Relaxed structures from a DFT study of the reaction H2O2* → 2 OH* on Rh(111) precovered with 11.9 O per nm²

They can include metastable forms and reference structures, such as a clean host or a free molecule. Learned potentials proposed many of the starting structures, and made any amorphous part.

A slab (O12Rh64), relaxed in rev-vdW-DF2 with the first 32 atoms held:
76
Lattice="10.7803 0 0 -5.3901 9.336 0 0 0 22.5" pbc="T T F"
Rh 0 1.556 6
Rh 2.695 1.556 6
Rh 5.39 1.556 6
Rh 8.085 1.556 6
Rh -1.347 3.89 6
Rh 1.347 3.89 6
Rh 4.043 3.89 6
Rh 6.738 3.89 6
Rh -2.695 6.224 6
Rh 0 6.224 6
Rh 2.695 6.224 6
Rh 5.39 6.224 6
Rh -4.043 8.558 6
Rh -1.348 8.558 6
Rh 1.348 8.558 6
Rh 4.043 8.558 6
Rh 1.347 0.778 8.2
Rh 4.043 0.778 8.2
Rh 6.738 0.778 8.2
Rh 9.433 0.778 8.2
Rh 0 3.112 8.2
Rh 2.695 3.112 8.2
Rh 5.39 3.112 8.2
Rh 8.085 3.112 8.2
Rh -1.347 5.446 8.2
Rh 1.347 5.446 8.2
Rh 4.043 5.446 8.2
Rh 6.738 5.446 8.2
Rh -2.695 7.78 8.2
Rh 0 7.78 8.2
Rh 2.695 7.78 8.2
Rh 5.39 7.78 8.2
Rh -1.346 6.998 10.34
Rh 5.385 9.327 10.348
Rh 1.35 2.335 10.386
Rh 4.046 2.335 10.376
Rh 6.741 2.336 10.383
Rh 9.434 2.327 10.365
Rh 0.012 4.665 10.361
Rh 2.707 4.674 10.376
Rh 5.379 4.673 10.377
Rh 8.073 4.669 10.364
Rh 1.351 7.004 10.393
Rh 4.043 6.999 10.426
Rh 6.734 7.003 10.387
Rh -2.693 9.331 10.38
Rh 0.002 9.331 10.382
Rh 2.7 9.329 10.351
Rh -1.354 3.871 12.491
Rh -0.021 1.626 12.627
Rh 8.097 1.629 12.625
Rh 1.261 3.902 12.612
Rh 6.806 3.896 12.611
Rh -2.626 6.226 12.601
Rh -0.086 6.226 12.601
Rh -1.352 8.474 12.599
Rh -4.041 8.572 12.617
Rh 1.336 8.571 12.608
Rh 2.688 1.545 12.682
Rh 5.383 1.546 12.684
Rh 4.032 3.907 12.743
Rh 2.628 6.231 12.78
Rh 5.437 6.227 12.768
Rh 4.034 8.599 12.895
O 4.037 0.664 13.835
O 1.309 0.794 13.83
O 6.768 0.794 13.823
O 2.582 3.12 13.849
O 5.484 3.12 13.85
O 9.427 0.982 13.914
O 1.157 5.415 13.877
O 6.91 5.411 13.872
O 4.037 5.46 13.911
O -1.359 6.998 13.939
O 2.556 7.808 13.93
O 5.514 7.803 13.926
